CoSi₂ in No. 225, one extra S atom, having taken the site of one Co, which it pushed off by DFT-r2SCAN (remark: probably only metastable against splitting into two defects) → Δr(S, nearest ideal Co site) 0.29 Å